Simulation summary

Y3HfRu4 [P4/mmm] / r²SCAN / mean Bader basin volume V_Bader of Y 14.2 Å^3 / mean Bader basin volume V_Bader of Hf 13.4 Å^3 / mean Bader basin volume V_Bader of Ru 23.6 Å^3
ThBiSb [#129] / r²SCAN+rVV10 / mean Bader basin volume V_Bader of Th 24.5 Å^3 / mean Bader basin volume V_Bader of Bi 30.9 Å^3 / mean Bader basin volume V_Bader of Sb 36.7 Å^3
Cs2InGaS4 [#70] / r²SCAN+rVV10 / mean Bader basin volume V_Bader of Cs 39.9 Å^3 / mean Bader basin volume V_Bader of In 18.3 Å^3 / mean Bader basin volume V_Bader of Ga 12.4 Å^3 / mean Bader basin volume V_Bader of S 36.0 Å^3
La5SiBi2 [#62] / r²SCAN+rVV10 / mean Bader basin volume V_Bader of La 27.8 Å^3 / mean Bader basin volume V_Bader of Si 34.8 Å^3 / mean Bader basin volume V_Bader of Bi 43.5 Å^3
AgCuGa2Se4 [I-4] / r²SCAN / mean Bader basin volume V_Bader of Ag 22.8 Å^3 / mean Bader basin volume V_Bader of Cu 15.7 Å^3 / mean Bader basin volume V_Bader of Ga 14.9 Å^3 / mean Bader basin volume V_Bader of Se 29.6 Å^3
Sr3Al2Si4 [#12] / r²SCAN / mean Bader basin volume V_Bader of Sr 20.0 Å^3 / mean Bader basin volume V_Bader of Al 14.4 Å^3 / mean Bader basin volume V_Bader of Si 32.0 Å^3
CeNiRuGe2 [#129] / r²SCAN / mean Bader basin volume V_Bader of Ce 19.5 Å^3 / mean Bader basin volume V_Bader of Ni 14.6 Å^3 / mean Bader basin volume V_Bader of Ru 18.2 Å^3 / mean Bader basin volume V_Bader of Ge 16.7 Å^3
AuGaSn [#216] / r²SCAN / mean Bader basin volume V_Bader of Au 25.2 Å^3 / mean Bader basin volume V_Bader of Ga 18.2 Å^3 / mean Bader basin volume V_Bader of Sn 22.9 Å^3
Sc2VAuN [#123] / r²SCAN / mean Bader basin volume V_Bader of Sc 10.4 Å^3 / mean Bader basin volume V_Bader of V 12.7 Å^3 / mean Bader basin volume V_Bader of Au 31.6 Å^3 / mean Bader basin volume V_Bader of N 12.5 Å^3
ThSi2-type erbium disilicide / r²SCAN / mean Bader basin volume V_Bader of Er 15.8 Å^3 / mean Bader basin volume V_Bader of Si 20.1 Å^3
GdCoIn5 [#123] / r²SCAN / mean Bader basin volume V_Bader of Gd 18.9 Å^3 / mean Bader basin volume V_Bader of Co 15.8 Å^3 / mean Bader basin volume V_Bader of In 24.1 Å^3
carbon dioxide (CO2) [#167] / r²SCAN+rVV10 / mean Bader basin volume V_Bader of C 4.4 Å^3 / mean Bader basin volume V_Bader of O 18.0 Å^3
Ca4Ag5Au2 [#10] / r²SCAN / mean Bader basin volume V_Bader of Ca 14.5 Å^3 / mean Bader basin volume V_Bader of Ag 28.6 Å^3 / mean Bader basin volume V_Bader of Au 29.7 Å^3
ZrPd3Au2 [#65] / r²SCAN / mean Bader basin volume V_Bader of Zr 12.3 Å^3 / mean Bader basin volume V_Bader of Pd 16.5 Å^3 / mean Bader basin volume V_Bader of Au 18.7 Å^3
Zr2Pt2AlSb [#122] / r²SCAN / mean Bader basin volume V_Bader of Zr 14.6 Å^3 / mean Bader basin volume V_Bader of Pt 30.4 Å^3 / mean Bader basin volume V_Bader of Al 9.5 Å^3 / mean Bader basin volume V_Bader of Sb 25.5 Å^3
CuAu4Al2 [R-3m] / r²SCAN / mean Bader basin volume V_Bader of Cu 11.2 Å^3 / mean Bader basin volume V_Bader of Au 23.0 Å^3 / mean Bader basin volume V_Bader of Al 6.0 Å^3